Computed values

gas-phase dissociation Mg(OH)(OtBu)⁺ → Mg(OH)⁺ + OtBu by ωB97M-V//ωB97X-D3(BJ) (remark: not checked against measurements) -> energy of dissociation at 0 K 2.71 eV
the gas-phase dissociation RuCl2(NH2)⁻ → RuCl2 + NH2⁻ by ωB97M-V//ωB97X-D3(BJ) (remark: not checked against measurements) -> energy of dissociation at 0 K 4.17 eV